compound, symmetry, case, functional, remark, result
CuPdSc, "Cmcm, no. 63", "(1 0 0) surface, 4.2 Å film", PBEsol, -, surface energy 1.60 J/m²
Ga5Al3N4P4, Pm, "neutral P vacancy (site 4 of 4), 32-atom cell, from the pure elements", r2SCAN+rVV10, -, formation energy 1.95 eV
CuF₁₂V₂, "P-1, no. 2", "2D slab, 1 layer", HSE06+D3(BJ), -, calculated band gap 3.59 eV
TaNbMoCr, F-43m, "V substituting for Mo, 1 in 8", PBEsol, -, substitution energy 0.29 eV
ordered Hg₀.₅Zn₀.₅Se, "Cm, no. 8", -, HISS, -, calculated smallest direct gap 1.210 eV; hole mass (harmonic mean over directions) 0.221 m_e
permingeatite (Cu₃SbSe₄), -, "Bi-for-Sb substitution (Bi_{Sb}), 1 in 4", r2SCAN, -, substitution energy 0.05 eV
Mg4IrNiIn2, P-6m2, -, PBEsol, -, elastic constant C33 126.3 GPa; elastic constant C44 26.10 GPa; Poisson's ratio (Hill average) 0.341
CsI₃V, "P6₃/mmc, no. 194", "(10-10) surface, 20.7 Å film", HSE12, not the ground state, electron affinity 1.41 eV
Ag7AuSn, Imm2, -, vdW-DF2, -, density of states within about 0.4 eV of the Fermi level 0.293 states/eV per atom; energy of mixing from Au8Sn and Ag8Sn in the I4/mmm structure -16.62 meV/atom
MoTi₄, "P2₁/m, no. 11", -, PBEsol, -, volume 16.1 Å³ per atom
BaGeNi, "Pnma, no. 62", "(1 0 0) surface, 11.7 Å film", MS-PBEl, -, density of states within about 0.2 eV of the Fermi level 0.743 states/eV per atom
Au₂In₃Sn, "P-4m2, no. 115", "neutral In vacancy (V_{In}) (site 1 of 3), 24-atom cell", PBEsol, -, density of states within about 0.4 eV of the Fermi level 0.344 states/eV per atom
ZrTe, P4/nmm, "sheet, 2 layers", r2SCAN+D3(BJ), -, work function 3.63 eV
CHf₂N, "R3m, no. 160", "neutral Hf vacancy (V_{Hf}) (next to 1 C and 3 N), 28-atom cell", r2SCAN, -, mean outward shift of the defect site's first shell of neighbours 0.374 Å; largest shift of a host atom 0.475 Å
CaGePt, "Imm2, no. 44", "(1 0 0) surface, 10.8 Å film", LDA, -, work function 3.86 eV
Y3AuZn2, P-3m1, "Ni substituting for Au, 1 in 6", HSE06, -, substitution energy 1.22 eV
ordered Hf₀.₅Ti₀.₅S₀.₅Se₁.₅, -, 2D slab, HSEsol, -, calculated widest gap near the Fermi level 0.649 eV; calculated gap between filled and empty levels 0.649 eV
AuSn3Te4, R3m, "neutral Te vacancy (site 3 of 4), 32-atom cell", HSE06, -, density of states within about 0.4 eV of the Fermi level 0.252 states/eV per atom
Pd₁₄SbSn, "P4/mmm, no. 123", "neutral Pd vacancy (V_{Pd}) (site 3 of 5), 32-atom cell", PBEsol, -, density of states within about 0.4 eV of the Fermi level 1.013 states/eV per atom
MgCdZn2Te4, R3m, "(11-20) surface, 6.6 Å film", PBEsol, -, ionization energy 5.34 eV
ScZrFeSi2, C2/m, -, r2SCAN, -, mean distance from Si to its 3 nearest neighbours 2.386 Å
AlMnSi, "P4/nmm, no. 129", -, r2SCAN, doubtful, shear modulus (Hill average) 82.21 GPa; Young's modulus (Hill average) 204.9 GPa; elastic constant C11 212.5 GPa; elastic constant C12 107.8 GPa; elastic constant C13 68.13 GPa; elastic constant C33 299.9 GPa
Nb2IrPd, P4/mmm, -, HSE06, -, calculated band gap 0.00 eV
HfN₄NbTa₂, "P3m1, no. 156", -, r2SCAN, -, lattice constant a 2.992 Å; lattice constant c 11.17 Å; density 13.21 g/cm³; mean distance to the nearest neighbour 2.204 Å; shortest distance between two atoms 2.183 Å
HfMgO₆V₂, "R3, no. 146", "Zr-for-Hf substitution (Zr_{Hf}), 1 in 4", HSE06, doubtful: it includes the strain energy of another functional's geometry, substitution energy 0.15 eV
CuSe₃SrY, "P2₁/m, no. 11", -, PBEsol, -, lowest optical phonon at the zone centre (negative if imaginary) 49.43 cm⁻¹
ScCl (scandium(I) chloride), "R-3m, no. 166", -, TM, -, density of states within about 0.2 eV of the Fermi level 1.720 states/eV per atom; mean Fermi velocity 1.015 10⁵ m/s
WCo2Ni, I4/mmm, "(100) surface, 9.0 Å film", TM, -, density of states within about 0.2 eV of the Fermi level 1.382 states/eV per atom
ordered Cs₂Te₂.₅Se₀.₅, "Cm, no. 8", -, PBEsol, -, electron effective mass 0.37 electron masses
Ca₂CuLa, "P4mm, no. 99", "(1 1 0) surface, 5.1 Å film", HISS+SOC, -, calculated band gap 0.00 eV
Ta₃Te₂, "I4/mmm, no. 139", -, rVV10, -, formation energy -0.16 eV per atom
ordered InGaS₁.₅Se₁.₅, "R3, no. 146", "Zn-for-Ga substitution (Zn_{Ga}) (site 2 of 2), 12.5% Zn", r2SCAN, -, lattice constant a 6.528 Å; lattice constant c 17.79 Å; mean distance from the doped site to its 6 nearest neighbours 2.599 Å; change in volume per atom -0.188 %